Simulation summary

Formula & Symmetry & System & Method & Remark & top zone-centre optical mode [cm⁻¹] \\
\hline
HfPt$_2$Au & I4/mmm & +1% biaxial strain in the (001) plane, other dimensions held & HSE06 & without LO-TO splitting & 143 \\